DFT results

[LDA on r2SCAN+rVV10 geometries] freestanding (111)-oriented monoclinic HfO2 (P21/c) thin film with a thickness of 5 cation layers, with 4 × (O added as a peroxide) on each face per 49 Å² cell (remark: not checked against measurements): E_surf (mean of both faces, relative to the crystal and free O2 at 0 K) = 1.71 J/m², energy with respect to the bulk monoclinic (P21/c) phase and isolated O2 at 0 K = 517.4 meV per cation, adsorption energy per O atom as peroxide, relative to the bare film and O2 (negative if favorable) = 0.047 eV, magnitude of the vacuum-level step across the film = 0.00 eV
[HSE06 on r2SCAN+rVV10 geometries] a free-standing (101) film of 5 cation layers cut from monoclinic (P21/c) ZrO2, bare (remark: not checked against measurements): E_surf (mean of both faces) = 1.56 J/m², relative energy ΔE referenced to monoclinic P21/c bulk = 807.4 meV per cation, magnitude of the vacuum-level step across the film = 0.00 eV
[one-shot HSE06 on r2SCAN+rVV10 orbitals and geometries] substrate-free Hf0.5Zr0.5O2 film with a thickness of 8 cation layers, cut parallel to the (110) plane of the polar Pca21 crystal, polar axis c, Hf and Zr in alternate planes, with 3 HCl taken up on each face per 37 Å² cell (remark: not checked against measurements): E_surf (mean of both faces, relative to the crystal and free HCl at 0 K) = -0.24 J/m², energy with respect to the bulk monoclinic (P21/c) phase and isolated HCl at 0 K = -3.1 meV per cation, bulk energy of the parent phase with respect to monoclinic P21/c bulk = 66.7 meV per cation, ΔE_ads per HCl vs. the bare slab (exothermic if negative) = -1.406 eV